Computed values

Crystal & Symmetry & Case & Functional & DOS near E_F (about ±0.4 eV) [states/eV per atom] \\
\hline
Zr7C2N5 & P-1 & P substituting for N (site 1 of 3), 1 in 10 & SOGGA & 0.306 \\